Within r²SCAN, Fe₁₂CN₂ (space group P312, #149) is found to have a net magnetization of 2.1 μ_B/atom.
Within HSEsol, thallium(I) orthovanadate (Tl₃VO₄) (space group Imm2, #44) is found to have a heat of formation of -1.5 eV atom⁻¹.
Within r²SCAN, VSeS (space group Imma) is found to have a net magnetization of 0.3 μ_B/atom.
GdSc₂₃Te₁₂Se₂₄ (space group Pmm2, #25) was studied in r2SCAN+rVV10, where its density ρ equals 4.77 g/cm^3, its decomposition energy (negative if stable) equals 37 meV/atom and its E_coh equals 5.04 eV atom⁻¹.
Within r²SCAN, NaLiCa2Lu2Si2O8F4 (space group I41/acd) is found to have a decomposition energy (negative if stable) of 40 meV/atom.
Within r²SCAN, the (111) surface of Ni5Pt3 (space group P2/m) is found to have an E_vac − E_F of 5.0 eV.
PtSbSe₂S₂ (space group P3m1, #156) was studied in r2SCAN+rVV10, where its volume per atom equals 22 Å^3/atom.
Within r²SCAN, HgZn₂Si₃As₆ (space group Fdd2, #43) is found to have a net magnetization of 0.0 μ_B/atom.
A (112̄1)-oriented surface of Li₃Ca₃RhPd₂ (space group P6̄2m, #189) was studied in r2SCAN+rVV10, where its surface energy per unit area equals 0.9 J/m².
Cs₂Zr₂₇Bi₁₈N₁₈ (space group P6̄m2, #187) was studied in r²SCAN, where its theoretical E_g equals 0.0 eV.
Within HSEsol, K5LiPb3I12 (space group P2/m) is found to have a heat of formation of -1.2 eV atom⁻¹.
The (110) surface of RaTiO3 (space group P4mm) was studied in r2SCAN+rVV10, where its surface energy per unit area equals 1.2 J/m².